| crystal | case | functional | r(Sn-Si), bond formed, in the product geometry [Å] |
|---|---|---|---|
| H/Si(001)-(2×1) with rebonded SB-type steps | reaction SnH4(g) + H* → SnH3* + H2(g) (exchange with a surface group; the two bonds swap partners) at a surface Si atom that is rebonded to a step, periodic surface cell, 4.73 nm² | r2SCAN+rVV10 | 2.57 |